At the r²SCAN with HSE06 band edges level, a N vacancy (V(N)) in Al₂MgSiN₄ in I-42m, tetragonal shows an unpaired-spin count for q = +3 of 0.00, an unpaired-spin count for q = +2 of 1, an unpaired-spin count for q = +1 of 0.00 and an unpaired-spin count for q = 0 of 1. According to r²SCAN+rVV10 with HSE06 band edges, a Ba vacancy (V(Ba)) in GaYBa₂Te₅ in Cmc2₁, orthorhombic (crystallographic site 4a located at 0, 0.13, 0.36) (remark: further charges may be stable) has an unpaired-spin count for q = +2 of 0.00, an unpaired-spin count for q = 0 of 0.00, an unpaired-spin count for q = -1 of 1 and an unpaired-spin count for q = -2 of 0.00. At the DFT (r2SCAN) level, a small hole polaron in arsenopyrite-type RuSbS (remark: no self-trapped carrier was found) shows a polaron binding energy of 0.00 eV. At the r²SCAN with HSE06 band edges level, a Pr-on-Sn substitution (Pr(Sn)) in chalcopyrite SnBeP₂ (remark: further charges may be stable) shows an unpaired electron count excluding 4f shells at charge 0 of 1 and an unpaired electron count excluding 4f shells at charge -1 of 0.00. According to hybrid DFT (HSE06), FeBrCl in Cmc2₁, orthorhombic has a calculated bandgap in the monolayer limit of 3.06 eV. According to r²SCAN+rVV10 with HSE06 band edges, a Sc interstitial (Scᵢ) in ScYSe₃ in C2/m, monoclinic (optimal growth conditions for forming the defect) (remark: further charges may be stable) has a charge-state +3 formation energy (EF at the VB maximum) of -3.54 eV and a charge-state +2 formation energy (EF at the VB maximum) of -2.27 eV. At the DFT (r2SCAN) level, the (101) facet of Sc₅S₇ in C2/m, monoclinic (top layer S, then S, S and Sc) shows an outward relaxation of surface S atoms relative to the slab center of -0.21 angstrom. At the r²SCAN+rVV10 level, the (0001) facet of Bi₄Mg₅Ba in P-3m1, trigonal (top layer a half-occupied layer of Mg, then Bi) shows a specific surface energy of 0.40 J/m^2. According to DD-RSH-CAM, a Be-on-B substitution (Be(B)) in La₃BO₃N₂ in Pnma, orthorhombic has a (0/1-) thermodynamic transition level above the valence band edge of 1.13 eV and a (0/1-) thermodynamic transition level below the conduction band edge of 1.56 eV. According to r²SCAN with HSE06 band edges, an Al-on-Si substitution (Al(Si)) in L21 TiFe₂Si (optimal growth conditions for forming the defect) has a formation energy with the Fermi level at midgap of -0.35 eV. According to DFT (r2SCAN), the (0001) facet of ZnRu₃Mn₃P₄ in P-6m2, hexagonal (top layer Mn₃P (out of Mn₃ZnP), then Ru₃P₃ and, on the other side, top layer Zn (out of Mn₃ZnP), then Ru₃P₃) has a γ_avg of 1.50 J/m^2 and a mean direction-averaged surface stress (tensile positive) of -1.7 N/m. At the DFT (r2SCAN) level, the (101) facet of Zn₃PtLa in Cmcm, orthorhombic (top layer a half-occupied layer of LaPtZn, then Zn) shows an outward relaxation of surface La atoms relative to the slab center of -0.42 angstrom, an outward relaxation of surface Pt atoms relative to the slab center of -0.41 angstrom and an outward relaxation of surface Zn atoms relative to the slab center of -0.11 angstrom.